Simulation summary

[r2SCAN with semicore states] amorphous InGaZnO4 of low density (5.53 g/cm³), Zn atom (bonded to 5 O at 1.90 to 2.36 Å), defect-free, quenched sample 5 (remark: such values missed their lab check; a learned potential made the glass): quadrupole coupling C_Q of ⁶⁷Zn = 19.1 MHz
[r2SCAN on r2SCAN+rVV10 geometries] a free-standing (112) film of 6 cation layers cut from anatase (I41/amd) TiO2, with 1 × (O replaced by NH) on each face per 29 Å² cell (remark: not checked against measurements): surface energy (mean of both faces, relative to the crystal and free NH3 and H2O at 0 K) = 1.61 J/m², energy change from the bare film (per O replaced by NH, taking up NH3 and giving off H2O, negative if favorable) = 1.123 eV
[harmonic transition-state theory on RPBE//rev-vdW-DF2] Si2H6(a) → SiH3SiH2(a) + H(a) on the Ru(0001) surface with a preadsorbed oxygen density of 5.9 atoms/nm², cell cross-section 1.02 nm^2 (remark: an adsorbate has partly split; it may split as it lands): log10 of the forward rate constant in s⁻¹ (200 °C) = 12.8, log10 of the forward rate constant in s⁻¹ (300 °C) = 12.9, log10 of the forward rate constant in s⁻¹ (400 °C) = 12.9
[r2SCAN+rVV10] SiO2 (amorphous, surface OH: 4.1 nm⁻²), band of the Si-O stretch of OH bonded to Si (mixed with the motion of the slab's own bonds; bend of OH bonded to Si; 6 modes per cell) at the reacting site before the step O-H* + O-MoCl4* → (O)2MoCl3* + HCl (earlier: MoCl5 binds at O-H and loses Cl as HCl), supercell cross-section 1.5 nm² (remark: such values missed their lab check in r2SCAN+rVV10; one small patch, and a learned potential made the glass): harmonic wavenumber of the band's lowest mode = 920 cm-1, harmonic wavenumber of the band's highest mode = 1014 cm-1
[r2SCAN on PBEsol geometries] cubic lithium aluminide (space group Fd-3m), Al lattice sites left vacant at random, defect-to-lattice-site ratio 6.2:100, corresponding to 12% of the aluminum positions (remark: many defects may have changed form on relaxing): density of states at the Fermi level = 0.19 states/(eV atom)
[ωB97M-V//ωB97X-D3(BJ)] gas-phase dissociation HfCpBr2⁺ → HfBr2⁺ + Cp (remark: not checked against measurements): dissociation energy at 0 K = 5.48 eV
[DFT (r2SCAN)] amorphous indium gallium zinc oxide with an atomic ratio of In:Ga:Zn = 1:3:2, O atom (bonded to 1 Ga and 2 Zn at 1.87 to 1.91 Å), undefected host, quenched structure no. 5 (remark: such values missed their lab check; a learned potential made the glass): quadrupole coupling C_Q of ¹⁷O = 4.84 MHz, field-gradient asymmetry η = 0.23
[r2SCAN+rVV10] glassy Al2O3, reaction Al-O + NH3 → Al-NH2 + H-O of one molecule with one Al-O bond, state: product, site: one 1.83 Å bond selected for low TS energy, attacked Al neighbours: 5 O, leaving O neighbours: 3 Al, angles to the bond at O: 118°, 148° (remark: a learned potential made the glass; other bonds change too): Bader charge of the attacked Al = 2.48 e, Bader charge of the leaving O = -1.49 e, Bader charge of the molecule's N = -1.67 e, Bader charge of the transferred H = 0.61 e